Computed values

Ti2NAs (R3m), neutral As monovacancy, 28-atom cell by PBEsol => DOS near E_F (about ±0.4 eV) 0.450 states/eV per atom
Ca2WO3F4 (Cc) by LDA => calculated E_gap 3.3 eV
KTbS2(11-20) slab (R-3m), 8.0 Å film by PBEsol => net spin moment 1.5 μB per atom
NbWCrN3 (Cm), neutral Cr monovacancy, 24-atom cell by PBEsol => DOS near E_F (about ±0.4 eV) 0.333 states/eV per atom, spin polarization near the Fermi level 28.80 %, net magnetic moment of the simulation cell (spin only) 2.176 Bohr magnetons, maximum spin magnetic moment on a single atom 2.311 Bohr magnetons
Y8Bi3SbTe4 (R-3m) by OFR2 => DOS near E_F (about ±0.4 eV) 0.432 states/eV per atom
Na3Ba2SrAsSb2 (Amm2) by PET-MAD-S 1.6 (machine-learned potential) => bulk modulus 29 GPa
VNi7 (Fm-3m) by LDA (VWN) => DOS near E_F (about ±0.4 eV) 1.505 states/eV per atom, spin polarization near the Fermi level -11.19 %, maximum spin magnetic moment on a single atom 0.364 Bohr magnetons
Sc2Zr2O7 (C2/m) by LDA (remark: doubtful: it includes the strain energy of another functional's geometry) => ΔH_f -3.7 eV/atom
coesite (silica), Ge on the Si site (site 1 of 2), 1 in 8 by LC-ωPBE => calculated maximum gap around the Fermi energy 13.01 eV, calculated energy gap between occupied and unoccupied states 13.01 eV; vs experiment: undoped SiO2 (phase not stated): band gap 9.0 eV (300 K)
D019 Ti3In by SCAN+rVV10 => DOS near E_F (about ±0.4 eV) 1.181 states/eV per atom
Zr3Cr2N5 (C2/m), (100) surface, 4.4 Å film by r2SCAN (remark: doubtful: the cell isn't fully relaxed) => vacuum work function 4.0 eV
Mg4CuZn (I422), (100) surface, 13.1 Å film by optB88-vdW => DOS near E_F (about ±0.2 eV) 0.390 states/eV per atom
SrCa3Ag2Pd2 (P-4m2) by PBEsol => atomic volume 23 Å^3/atom
Sr4SiGeO8 (Cmmm) by r2SCAN => electron effective mass m* 0.44 mₑ
MnFe2Si (Fm-3m), Li on the Si site, 1 in 8 by PBEsol => lattice constant a 5.514 Å, average bond length at the dopant site (8 nearest neighbors) 2.432 Å, relative variation of the volume per atom -0.344 %
CdHg2Zn3Te6 (Cm), neutral Zn vacancy (site 2 of 3), 36-atom cell by r2SCAN => average outward relaxation of the first-neighbor shell around the defect -0.149 Å, maximum change in position of a host atom 0.244 Å
CaPt3P (I4mm) by r2SCAN => atomic volume 17 Å^3/atom
BaPd2Al9 (P6/mmm), neutral Pd monovacancy, 24-atom cell, from the pure elements by TM (remark: doubtful: it includes the strain energy of another functional's geometry) => E_form 1.9 eV
Ti6Al2O, slab cut parallel to the (0001) plane, about 9 Å thick (on the ordered crystal's own axes), with Hf for the outermost Ti by TASK => DOS near E_F (about ±0.2 eV) 0.865 states/eV per atom
Cd2ZnSe3 (P31m), (10-10) surface, 12.6 Å film by HISS => CBM depth below vacuum 4.0 eV
GeAs2Te4 (R-3m) by HISS => calculated E_gap 0.6 eV
CsRbTeF6 (P3), neutral Li in an interstitial position, 27-atom cell, from the pure elements by r2SCAN => E_form -1.1 eV
TiSnPtSe6 (P312), two-dimensional structure, 4 layers by HISS+SOC => ionisation energy 6.2 eV
Hf3Ti2S10, Se substituting for S (site 3 of 5) in a sheet, 1 in 20 by HSE06 => calculated maximum gap around the Fermi energy 1.368 eV, calculated energy gap between occupied and unoccupied states 1.368 eV